Crystal, Space group, Case, Method, Remark, Result
diamond cubic Si, Fd-3m, "As on Si's site next to interstitial Si, net spin 1 μB at charge +2 and 0 μB at charge +1, in a metastable form at charge +1", DD-r²SCAN, one charge is never the lowest (negative U); it has rearranged away from the named sites; the pair isn't bound at some charges; such values missed their lab check, vertical emission energy if radiative (electron capture at charge +2) 0.59 eV; vertical photoionization energy (electron release from charge +1) 1.08 eV; vertical emission energy if radiative (hole capture at charge +1) 0.07 eV; vertical photoionization energy (hole release from charge +2) 0.55 eV
4H-SiC, P63mc, "vacancy of Si next to interstitial F, on the quasi-cubic site of Si, net spin 2 μB at charge -1 and 1 μB at charge -2", r2SCAN, the spin is unsure; such energies were too low in their lab check, vertical emission energy if radiative (electron capture at charge -1) 0.12 eV; vertical photoionization energy (electron release from charge -2) 0.75 eV; vertical emission energy if radiative (hole capture at charge -2) 1.85 eV; vertical photoionization energy (hole release from charge -1) 2.49 eV
alpha-Al2O3, -, "native Al interstitial (Al_i), total magnetization (μB): 1 for q = 0, 0 for q = -1, metastable minimum for q = 0", DD-r²SCAN, such values missed their lab check, vertical emission energy if radiative (electron capture at charge 0) 0.13 eV; vertical photoionization energy (electron release from charge -1) 3.27 eV; vertical emission energy if radiative (hole capture at charge -1) 6.88 eV; vertical photoionization energy (hole release from charge 0) 10.02 eV